Simulation summary

We ran r2SCAN+U on monoclinic zirconium oxide and found that its G is 92 GPa and its Young's modulus (Y) is 236 GPa. Experiment gives it a shear modulus of 97 GPa (baddeleyite) and a Young's modulus of 241 GPa (monoclinic).
When hexagonal zirconium indium carbide (Zr₃InC₂) (space group P6₃/mmc) is calculated with r²SCAN, the elongation of the Wulff polyhedron is 1, the flatness of the minimum-surface-energy crystal shape is 1.01, the fraction of the Wulff shape covered by the predominant {hkl} family is 38 %, the average surface energy γ_avg of the Wulff particle is 1.92 J m-2, the energy of formation for a particle 5 nanometres in size is -0.654 eV atom⁻¹ and the sphericity of the Wulff shape is 0.91.
We ran r2SCAN+rVV10 on tetragonal lead magnesium cadmium oxide (PbMgCdO₄) (space group P4₁22) and found that its compression modulus is 130 GPa.
We ran r²SCAN on monoclinic zirconium tin sulfide (Zr₃Sn₂S₈) (space group C2/m) and found that its average volume per atom is 24.9 Å³ per atom.